{"compound": "hexagonal niobium(IV) carbide (NbC)", "space_group": "P-6m2", "method": "SCAN", "calculated bandgap [eV]": 0.00, "experimental value": "NbC (phase not stated): band gap 0 eV (a metal, no gap)"}
{"compound": "triclinic sodium lithium oxide (NaLi3O4)", "space_group": "P1", "system": "P1 order", "method": "TASK", "remark": "doubtful: the cells may differ in a second way, such as a distortion that only some of them made, so their differences needn't come from the stated change", "calculated bandgap [eV]": 3.75}
{"compound": "rhombohedral In2S2Te", "space_group": "R3m", "system": "-1.5% uniaxial strain along [0001]", "method": "HSE06+D3(BJ)", "calculated bandgap [eV]": 0.00}
{"compound": "trigonal In4Ga2P5As", "space_group": "P3m1", "system": "+4.5% uniaxial strain along [1-100], other dimensions held", "method": "GW (G0W0 from HSE06)", "calculated bandgap [eV]": 0.79}
{"compound": "trigonal TaNbHf2Se6Te2", "space_group": "P3m1", "method": "HSE06", "calculated bandgap [eV]": 0.00}
{"compound": "triclinic CH7Al3O", "space_group": "P-1", "system": "on the lattice of CH7Ga3O", "method": "HSE06+D3(BJ)", "calculated bandgap [eV]": 3.01}
{"compound": "hexagonal niobium molybdenum nitride (Nb3MoN4)", "space_group": "P-6m2", "system": "+1.5% biaxial strain in the (0001) plane", "method": "rSCAN", "calculated bandgap [eV]": 0.00}
{"compound": "As4SiS8", "space_group": "F-43m", "system": "at 4.5 GPa", "method": "HSE06", "calculated bandgap [eV]": 1.64}
{"compound": "monoclinic Sr2GeO2Te2", "space_group": "C2/m", "system": "at 1.5 GPa", "method": "HSE06", "calculated bandgap [eV]": 1.36}
{"compound": "trigonal copper zinc oxide (CuZn5O6)", "space_group": "P3m1", "method": "HSE06", "calculated bandgap [eV]": 0.00}
{"compound": "Eu2MnH6", "space_group": "P-3m1", "method": "HSE06", "remark": "doubtful", "calculated bandgap [eV]": 1.07}
{"compound": "hexagonal W-Ir-Co compound W2Ir3Co3", "space_group": "P-6m2", "system": "+1.5% biaxial strain in the (11-20) plane, other dimensions held", "method": "PBEsol", "calculated bandgap [eV]": 0.00}